Computed values

crystal & symmetry & method & enthalpy of formation [eV/atom] \\
\hline
LiGaSiO$_4$ & Pna2$_1$, no. 33 & r2SCAN & -2.57 \\
RbHPO$_3$F & P2$_1$/c, no. 14 & r2SCAN & -2.29 \\